Computed values

r2SCAN gives LiGaGeO₄ (R-3, No. 148) a slope of E_g versus pressure of 44.1 meV/GPa, a theoretical bandgap volume deformation potential α_V of -3.63 eV, a theoretical change in the smallest direct energy gap per unit volumetric strain of -3.63 eV and a B of 82.2 GPa.
r2SCAN+rVV10 shifted to the HSE06 gap gives C₁₂H₂₁NO₂ (Cc, No. 9) a direct absorption onset at α = 1 μm⁻¹ of 7.35 eV, a theoretical absorption onset relative to the band gap of 0.14 eV, a direct absorption onset at α = 10 μm⁻¹ of 7.50 eV, a 589 nm absorption coefficient due to k-conserving transitions of 0.00 per μm and an ideal PCE at 0.5 μm absorber thickness (direct transitions only) of 0.0 %.